Calculated properties

[hybrid DFT (HSE06)] O vacancy with 2 N in place of 2 O beside it near the interface of amorphous SiO2 on β-Ga2O3(-201), 1.0 Å inside β-phase Ga2O3 from interface #1 (remark: one site in one model; a metastable level; this method missed its lab check): transition level above valence band of β-Ga2O3 (-1/-2) = 4.06 eV
[HISS] an O vacancy with added 2 F near the interface of amorphous Al2O3 on β-Ga2O3(-201), 0.7 Å into the amorphous Al2O3 from interface 2 (remark: one site in one model; includes a wider rearrangement of the stack; the same calculation in HSE06 missed its lab check): transition level above valence band of β-Ga2O3 (+1/0) = 1.48 eV